Calculated properties

Calculations on an H atom (of a hydroxyl; nearest O at 1.003 and 1.63 Å; its O has In at 2.20 Å (which has 5 O), In at 2.22 Å (5 O), In at 2.40 Å (6 O)) at interstitial H (charge +1; as a hydroxyl; nearest metals In at 2.6 Å, Ga at 2.7 Å, In at 2.7 Å, In at 2.8 Å and In at 2.8 Å) in amorphous In-Ga-Zn oxide (In:Ga:Zn = 3:1:1) with LAK on r2SCAN geometries (remark: such values missed their lab check, which had only other elements; a learned potential made the glass) yield a quadrupole coupling C_Q of ²H of 0.181 MHz and a field-gradient asymmetry η of 0.09.
Calculations on an indium substitutional on magnesium in ordered Mg0.25Zn0.75Se (space group P-43m) (chemically ordered alloy) with r2SCAN with HSE06 band edges (remark: a further charge may be stable; this method missed its lab check) yield a highest stable charge of 1 e and a lowest stable charge of 0.00 e.
Calculations on Cd on Ge's site in α-quartz GeO2 (space group P3121) with r²SCAN yield a unpaired electrons (charge +4) of 0.0, a unpaired electrons (charge +3) of 1, a unpaired electrons (charge +2) of 0.0, a unpaired electrons (charge 0) of 0.0, a unpaired electrons (charge -1) of 1 and a unpaired electrons (charge -2) of 0.0.
With r2SCAN + T-matrix and Boltzmann transport, we obtain for F on O's site in ZnInGaO4 (space group R3m) (ordered model, (1 Ga + 3 Zn)-coordinated O site, charge +1, no free-carrier scattering, 1e20 defects/cm³) (remark: this method missed its lab check on dopants that give free carriers; the defect's scattering is probably a little low; the real, disordered material conducts heat much less well) a lattice thermal conductivity at 300 K (along c) of 15.2 W/(m K).
Calculations on the reaction Hf(CH3O)(MeCp)2(CH3)(NH2)* → Hf(CH3O)(MeCp)2(NH2)* + CH3* on Hf/N-terminated HfN(100) with r2SCAN+rVV10//rev-vdW-DF2 (remark: this method puts whole depositions too far uphill) yield a reaction energy (each species adsorbed separately) of -1.26 eV.
With r²SCAN, we obtain for a silver substitutional on hafnium in ordered Hf0.5Zr0.5O2 (space group Pc) (total spin moment of 2 μB in the +1 charge state and 1 μB in the 0 charge state, with a metastable structure in the 0 charge state) (remark: the same atoms are lower as another defect; the spin is unsure; one charge would lose its carrier to a band; such energies were too low in their lab check) a vertical emission energy if radiative (electron capture at charge +1) of 3.75 eV.
With r2SCAN+rVV10, we obtain for the clean ZrN(100) surface with an adsorbed Mg_2 cluster (putative global minimum, unreacted with the surface) (remark: this method missed its lab check) a binding energy per atom against isolated adatoms (positive if bound) of 0.23 eV, an energy to detach one atom as an isolated adatom of 0.46 eV, an energy per atom relative to the bulk metal of 0.31 eV and a binding energy per atom against free atoms (positive if bound) of 1.51 eV.
With optB88-vdW//rev-vdW-DF2, we obtain for the reaction Al(CH3)2Cl* → Al(CH3)2* + Cl* on Al-terminated θ-CuAl2(001) precovered with 2.2 dmap per nm² (1.83 nm² cell, dmap: 1-dimethylamino-2-propoxide) (remark: the same calculation in rev-vdW-DF2 missed its lab check on clean surfaces' barriers; the surface itself rearranges; getting through the layer probably has a higher barrier) an activation barrier from the adsorbed reactant of 0.35 eV and an energy of the transition state relative to the gas-phase reactant of -1.14 eV.